Calculated properties

When TaOF3 (space group Immm) is calculated with r2SCAN+rVV10, the mean atomic volume is 12.6 A^3/atom.